Calculated properties

crystal & system & functional & remark & result \\
\hline
the aqueous equilibrium [Cu(H2O)4]⁺ + C10H8N2 ⇌ [Cu(C10H8N2)(H2O)2]⁺ + 2 H2O & ligand, in any protonation state: 2,2′-bipyridine & r2SCAN-D4/SMD//B3LYP-D4 with no outer waters & the same calculation in ωB97M-V/SMD missed its lab check; the method's mean absolute error on like measurements is 10.1 log units & decadic logarithm of the complexation constant at 25 °C 14.8 \\
zircon (ZrSiO$_{4}$) & F–vacancy defect pair (F$_{\mathrm{O}}$–Vac$_{\mathrm{O}}$), charge state 0, total spin 1/2, point group approx. Cs & DD-PBE0 on HSE06 geometries & this charge is never the stable one & sum of F atomic spin populations 0.06 electrons; sum of O atomic spin populations 0.22 electrons; sum of Si atomic spin populations 0.37 electrons; sum of Zr atomic spin populations 0.35 electrons \\